When the gas-phase conversion of SiCl4 to SiCl3NHN(CH3)2 via protonolysis by (CH3)2NNH2 with release of HCl is calculated with transition-state theory with Eckart tunneling on PW6B95-D3(BJ)//ωB97X-D3(BJ) (remark: the same calculation in ωB97M-V missed its lab check on rates), the log10 k at 100 °C (high-pressure limit, k in cm³ molecule⁻¹ s⁻¹) is -25.0, the log10 k at 200 °C (high-pressure limit, k in cm³ molecule⁻¹ s⁻¹) is -22.9, the log10 k at 300 °C (high-pressure limit, k in cm³ molecule⁻¹ s⁻¹) is -21.5 and the log10 k at 400 °C (high-pressure limit, k in cm³ molecule⁻¹ s⁻¹) is -20.5.
When the gas-phase ligand exchange ZnCl2 + SiH(CH3)3 → ZnHCl + SiCl(CH3)3 is calculated with transition-state theory with Eckart tunneling on r2SCAN-D4//ωB97X-D3(BJ) (remark: not checked against measurements), the log10 k at 100 °C (high-pressure limit, k in cm³ molecule⁻¹ s⁻¹) is -23.0, the log10 k at 200 °C (high-pressure limit, k in cm³ molecule⁻¹ s⁻¹) is -21.0, the log10 k at 300 °C (high-pressure limit, k in cm³ molecule⁻¹ s⁻¹) is -19.7 and the log10 k at 400 °C (high-pressure limit, k in cm³ molecule⁻¹ s⁻¹) is -18.7.
We ran transition-state theory with Eckart tunneling on PW6B95-D3(BJ)//ωB97X-D3(BJ) on the gas-phase protolysis TaH3Cp2 + HCOOH → TaH2(HCOO)Cp2 + H2 (remark: the same calculation in ωB97M-V missed its lab check on rates) and found that its log10 k at 100 °C (high-pressure limit, k in cm³ molecule⁻¹ s⁻¹) is -25.9, its log10 k at 200 °C (high-pressure limit, k in cm³ molecule⁻¹ s⁻¹) is -23.5, its log10 k at 300 °C (high-pressure limit, k in cm³ molecule⁻¹ s⁻¹) is -21.8 and its log10 k at 400 °C (high-pressure limit, k in cm³ molecule⁻¹ s⁻¹) is -20.7.
When the gas-phase conversion of NbCl3I2 to NbCl2I3 via protonolysis by HI with release of HCl is calculated with transition-state theory with Eckart tunneling on CCSD(T)//ωB97X-D3(BJ) (remark: the same calculation in ωB97M-V missed its lab check on rates; its basis overbinds saddles with such heavy atoms, so the barrier is probably too low), the log10 k at 100 °C (high-pressure limit, k in cm³ molecule⁻¹ s⁻¹) is -17.3, the log10 k at 200 °C (high-pressure limit, k in cm³ molecule⁻¹ s⁻¹) is -16.5, the log10 k at 300 °C (high-pressure limit, k in cm³ molecule⁻¹ s⁻¹) is -16.0 and the log10 k at 400 °C (high-pressure limit, k in cm³ molecule⁻¹ s⁻¹) is -15.7.
We ran transition-state theory with Eckart tunneling on PBE0-D3(BJ)//ωB97X-D3(BJ) on the gas-phase conversion of SiBr2(OCH3)2 to SiBr(OCH3)3 via protonolysis by CH3OH with release of HBr (remark: the same calculation in ωB97M-V missed its lab check on rates) and found that its log10 k at 100 °C (high-pressure limit, k in cm³ molecule⁻¹ s⁻¹) is -21.7, its log10 k at 200 °C (high-pressure limit, k in cm³ molecule⁻¹ s⁻¹) is -20.3, its log10 k at 300 °C (high-pressure limit, k in cm³ molecule⁻¹ s⁻¹) is -19.3 and its log10 k at 400 °C (high-pressure limit, k in cm³ molecule⁻¹ s⁻¹) is -18.6.
When the gas-phase reaction Si(OCH3)3(CH2CH2CH3) + Si(OH)(OSiH3)3 → Si(OH)(OCH3)2(CH2CH2CH3) + Si(OCH3)(OSiH3)3 (second reactant: a molecular model of a lone silanol; surface modeled: silica) is calculated with transition-state theory with Eckart tunneling on r2SCAN-D4//ωB97X-D3(BJ) (remark: not checked against measurements; one step's saddle wasn't found in DFT), the log10 k at 100 °C (high-pressure limit, k in cm³ molecule⁻¹ s⁻¹) is -28.5, the log10 k at 200 °C (high-pressure limit, k in cm³ molecule⁻¹ s⁻¹) is -26.5, the log10 k at 300 °C (high-pressure limit, k in cm³ molecule⁻¹ s⁻¹) is -25.2 and the log10 k at 400 °C (high-pressure limit, k in cm³ molecule⁻¹ s⁻¹) is -24.2.
When the gas-phase oxidative addition NbCp(CO)3 + H2O → NbHCp(OH)(CO)3 is calculated with transition-state theory with Eckart tunneling on PW6B95-D3(BJ)//ωB97X-D3(BJ) (remark: the same calculation in ωB97M-V missed its lab check on rates; may be far slower at low pressure), the log10 k at 100 °C (high-pressure limit, k in cm³ molecule⁻¹ s⁻¹) is -17.7, the log10 k at 200 °C (high-pressure limit, k in cm³ molecule⁻¹ s⁻¹) is -16.8, the log10 k at 300 °C (high-pressure limit, k in cm³ molecule⁻¹ s⁻¹) is -16.2 and the log10 k at 400 °C (high-pressure limit, k in cm³ molecule⁻¹ s⁻¹) is -15.7.
When the gas-phase conversion of HfCl4 to Hf(CH3CH2O)Cl3 via protonolysis by CH3CH2OH with release of HCl is calculated with transition-state theory with Eckart tunneling on r2SCAN-D4//ωB97X-D3(BJ) (remark: the same calculation in ωB97M-V missed its lab check on rates), the log10 k at 100 °C (high-pressure limit, k in cm³ molecule⁻¹ s⁻¹) is -12.6, the log10 k at 200 °C (high-pressure limit, k in cm³ molecule⁻¹ s⁻¹) is -12.9, the log10 k at 300 °C (high-pressure limit, k in cm³ molecule⁻¹ s⁻¹) is -13.1 and the log10 k at 400 °C (high-pressure limit, k in cm³ molecule⁻¹ s⁻¹) is -13.2.
When gas-phase silyl group transfer between CoCl2 and Si2H6 producing Co(SiH3)Cl and SiH3Cl is calculated with transition-state theory with Eckart tunneling on ωB97M-V//ωB97X-D3(BJ) (remark: not checked against measurements), the log10 k at 100 °C (high-pressure limit, k in cm³ molecule⁻¹ s⁻¹) is -25.1, the log10 k at 200 °C (high-pressure limit, k in cm³ molecule⁻¹ s⁻¹) is -22.6, the log10 k at 300 °C (high-pressure limit, k in cm³ molecule⁻¹ s⁻¹) is -21.0 and the log10 k at 400 °C (high-pressure limit, k in cm³ molecule⁻¹ s⁻¹) is -19.8.
When the gas-phase conversion of WCl4F to WCl3F2 via protonolysis by HF with release of HCl is calculated with transition-state theory with Eckart tunneling on r2SCAN-D4//ωB97X-D3(BJ) (remark: the same calculation in ωB97M-V missed its lab check on rates; strong spin-orbit coupling is left out), the log10 k at 100 °C (high-pressure limit, k in cm³ molecule⁻¹ s⁻¹) is -11.5, the log10 k at 200 °C (high-pressure limit, k in cm³ molecule⁻¹ s⁻¹) is -11.8, the log10 k at 300 °C (high-pressure limit, k in cm³ molecule⁻¹ s⁻¹) is -12.0 and the log10 k at 400 °C (high-pressure limit, k in cm³ molecule⁻¹ s⁻¹) is -12.1.
We ran transition-state theory with Eckart tunneling on ωB97M-V//ωB97X-D3(BJ) on the gas-phase protolysis Al(CH3)Cl2 + HCl → AlCl3 + CH4 (remark: this method missed its lab check on rates) and found that its log10 k at 100 °C (high-pressure limit, k in cm³ molecule⁻¹ s⁻¹) is -16.0, its log10 k at 200 °C (high-pressure limit, k in cm³ molecule⁻¹ s⁻¹) is -15.5, its log10 k at 300 °C (high-pressure limit, k in cm³ molecule⁻¹ s⁻¹) is -15.1 and its log10 k at 400 °C (high-pressure limit, k in cm³ molecule⁻¹ s⁻¹) is -14.8.
We ran transition-state theory with Eckart tunneling on PW6B95-D3(BJ)//ωB97X-D3(BJ) on the gas-phase protolysis HfCl2I2 + HI → HfClI3 + HCl (remark: the same calculation in ωB97M-V missed its lab check on rates) and found that its log10 k at 100 °C (high-pressure limit, k in cm³ molecule⁻¹ s⁻¹) is -18.4, its log10 k at 200 °C (high-pressure limit, k in cm³ molecule⁻¹ s⁻¹) is -17.3, its log10 k at 300 °C (high-pressure limit, k in cm³ molecule⁻¹ s⁻¹) is -16.6 and its log10 k at 400 °C (high-pressure limit, k in cm³ molecule⁻¹ s⁻¹) is -16.0.
When the gas-phase oxidative addition Rh(MeCp) + CH4 → RhH(MeCp)(CH3) is calculated with transition-state theory with Eckart tunneling on ωB97M-V//ωB97X-D3(BJ) (remark: this method missed its lab check on rates; needs a change of spin, so may be far slower; may be far slower at low pressure), the log₁₀ k∞ at 100 °C (singlet PES, k∞ in cm³ molec⁻¹ s⁻¹) is -15.1, the log₁₀ k∞ at 200 °C (singlet PES, k∞ in cm³ molec⁻¹ s⁻¹) is -14.8, the log₁₀ k∞ at 300 °C (singlet PES, k∞ in cm³ molec⁻¹ s⁻¹) is -14.5 and the log₁₀ k∞ at 400 °C (singlet PES, k∞ in cm³ molec⁻¹ s⁻¹) is -14.2.
When the gas-phase reaction MoO2Br2 + SiCl(OSiH3)3 → MoO2BrCl + SiBr(OSiH3)3 (second reactant: a molecular model of a chloride; surface modeled: silica) is calculated with transition-state theory with Eckart tunneling on PW6B95-D3(BJ)//ωB97X-D3(BJ) (remark: not checked against measurements), the log10 k at 100 °C (high-pressure limit, k in cm³ molecule⁻¹ s⁻¹) is -31.5, the log10 k at 200 °C (high-pressure limit, k in cm³ molecule⁻¹ s⁻¹) is -28.5, the log10 k at 300 °C (high-pressure limit, k in cm³ molecule⁻¹ s⁻¹) is -26.4 and the log10 k at 400 °C (high-pressure limit, k in cm³ molecule⁻¹ s⁻¹) is -24.9.
We ran transition-state theory with Eckart tunneling on r2SCAN-D4//ωB97X-D3(BJ) on the oxidative addition IrH(CO)3(g) + SiH2Cl2(g) → IrH(SiH2Cl)Cl(CO)3(g) (remark: the same calculation in ωB97M-V missed its lab check on rates; may be far slower at low pressure) and found that its log10 k at 100 °C (high-pressure limit, k in cm³ molecule⁻¹ s⁻¹) is -22.8, its log10 k at 200 °C (high-pressure limit, k in cm³ molecule⁻¹ s⁻¹) is -21.3, its log10 k at 300 °C (high-pressure limit, k in cm³ molecule⁻¹ s⁻¹) is -20.3 and its log10 k at 400 °C (high-pressure limit, k in cm³ molecule⁻¹ s⁻¹) is -19.6.
We ran transition-state theory with Eckart tunneling on PW6B95-D3(BJ)//ωB97X-D3(BJ) on the gas-phase reaction Cu(acac)2 + Cl → Cu(CH3C(O)CHC(CH2)O)(acac) + HCl (acac: acetylacetonate) (remark: not checked against measurements) and found that its log10 k at 100 °C (high-pressure limit, k in cm³ molecule⁻¹ s⁻¹) is -9.4, its log10 k at 200 °C (high-pressure limit, k in cm³ molecule⁻¹ s⁻¹) is -9.5, its log10 k at 300 °C (high-pressure limit, k in cm³ molecule⁻¹ s⁻¹) is -9.7 and its log10 k at 400 °C (high-pressure limit, k in cm³ molecule⁻¹ s⁻¹) is -9.8.
We ran transition-state theory with Eckart tunneling on r2SCAN-D4//ωB97X-D3(BJ) on the gas-phase conversion of GeCl2(OH)2 to GeCl(OH)3 via protonolysis by H2O with release of HCl (remark: the same calculation in ωB97M-V missed its lab check on rates; part of the path wasn't followed, so the barrier may be higher) and found that its log10 k at 100 °C (high-pressure limit, k in cm³ molecule⁻¹ s⁻¹) is -20.5, its log10 k at 200 °C (high-pressure limit, k in cm³ molecule⁻¹ s⁻¹) is -19.3, its log10 k at 300 °C (high-pressure limit, k in cm³ molecule⁻¹ s⁻¹) is -18.4 and its log10 k at 400 °C (high-pressure limit, k in cm³ molecule⁻¹ s⁻¹) is -17.8.
We ran transition-state theory with Eckart tunneling on r2SCAN-D4//ωB97X-D3(BJ) on the gas-phase ligand exchange SnCl2 + Si(CH3)3(N(CH3)2) → Sn(N(CH3)2)Cl + SiCl(CH3)3 (remark: not checked against measurements) and found that its log10 k at 100 °C (high-pressure limit, k in cm³ molecule⁻¹ s⁻¹) is -24.3, its log10 k at 200 °C (high-pressure limit, k in cm³ molecule⁻¹ s⁻¹) is -22.7, its log10 k at 300 °C (high-pressure limit, k in cm³ molecule⁻¹ s⁻¹) is -21.6 and its log10 k at 400 °C (high-pressure limit, k in cm³ molecule⁻¹ s⁻¹) is -20.8.
We ran transition-state theory with Eckart tunneling on PW6B95-D3(BJ)//ωB97X-D3(BJ) on the gas-phase conversion of PtF6 to Pt(CH3O)F5 via protonolysis by CH3OH with release of HF (remark: the same calculation in ωB97M-V missed its lab check on rates; in ωB97M-V at 300 °C it's limited by collisions, so only an upper bound; overstated, as the saddle lies below the reactants; strong spin-orbit coupling is left out) and found that its log10 k at 100 °C (high-pressure limit, k in cm³ molecule⁻¹ s⁻¹) is -9.4, its log10 k at 200 °C (high-pressure limit, k in cm³ molecule⁻¹ s⁻¹) is -9.3, its log10 k at 300 °C (high-pressure limit, k in cm³ molecule⁻¹ s⁻¹) is -9.3 and its log10 k at 400 °C (high-pressure limit, k in cm³ molecule⁻¹ s⁻¹) is -9.4.
We ran transition-state theory with Eckart tunneling on ωB97M-V//ωB97X-D3(BJ) on the bimolecular gas-phase exchange NbF5 + SiCl(CH3)3 → NbClF4 + SiF(CH3)3 (remark: not checked against measurements) and found that its log10 k at 100 °C (high-pressure limit, k in cm³ molecule⁻¹ s⁻¹) is -20.2, its log10 k at 200 °C (high-pressure limit, k in cm³ molecule⁻¹ s⁻¹) is -19.0, its log10 k at 300 °C (high-pressure limit, k in cm³ molecule⁻¹ s⁻¹) is -18.3 and its log10 k at 400 °C (high-pressure limit, k in cm³ molecule⁻¹ s⁻¹) is -17.7.
We ran transition-state theory with Eckart tunneling on PW6B95-D3(BJ)//ωB97X-D3(BJ) on the gas-phase protolysis NbHCl4 + H2 → NbH2Cl3 + HCl (remark: the same calculation in ωB97M-V missed its lab check on rates) and found that its log10 k at 100 °C (high-pressure limit, k in cm³ molecule⁻¹ s⁻¹) is -30.0, its log10 k at 200 °C (high-pressure limit, k in cm³ molecule⁻¹ s⁻¹) is -26.1, its log10 k at 300 °C (high-pressure limit, k in cm³ molecule⁻¹ s⁻¹) is -23.6 and its log10 k at 400 °C (high-pressure limit, k in cm³ molecule⁻¹ s⁻¹) is -21.8.
We ran transition-state theory with Eckart tunneling on PW6B95-D3(BJ)//ωB97X-D3(BJ) on H + VCl4 → HCl + VCl3 (abstraction, gas phase) (remark: not checked against measurements) and found that its log10 k at 100 °C (high-pressure limit, k in cm³ molecule⁻¹ s⁻¹) is -10.5, its log10 k at 200 °C (high-pressure limit, k in cm³ molecule⁻¹ s⁻¹) is -10.3, its log10 k at 300 °C (high-pressure limit, k in cm³ molecule⁻¹ s⁻¹) is -10.2 and its log10 k at 400 °C (high-pressure limit, k in cm³ molecule⁻¹ s⁻¹) is -10.0.
We ran transition-state theory with Eckart tunneling on ωB97M-V//ωB97X-D3(BJ) on the gas-phase protolysis Pt(CH3)3Cp + CH3OH → Pt(CH3O)(CH3)3 + CpH (remark: this method missed its lab check on rates) and found that its log10 k at 100 °C (high-pressure limit, k in cm³ molecule⁻¹ s⁻¹) is -29.6, its log10 k at 200 °C (high-pressure limit, k in cm³ molecule⁻¹ s⁻¹) is -26.0, its log10 k at 300 °C (high-pressure limit, k in cm³ molecule⁻¹ s⁻¹) is -24.0 and its log10 k at 400 °C (high-pressure limit, k in cm³ molecule⁻¹ s⁻¹) is -22.6.
We ran transition-state theory with Eckart tunneling on CCSD(T)//ωB97X-D3(BJ) on the gas-phase conversion of Al(CH3)2F to Al(CH3)F2 via protonolysis by HF with release of CH4 (remark: the same calculation in ωB97M-V missed its lab check on rates; overstated, as the saddle lies below the reactants) and found that its log10 k at 100 °C (high-pressure limit, k in cm³ molecule⁻¹ s⁻¹) is -11.2, its log10 k at 200 °C (high-pressure limit, k in cm³ molecule⁻¹ s⁻¹) is -11.5, its log10 k at 300 °C (high-pressure limit, k in cm³ molecule⁻¹ s⁻¹) is -11.8 and its log10 k at 400 °C (high-pressure limit, k in cm³ molecule⁻¹ s⁻¹) is -11.9.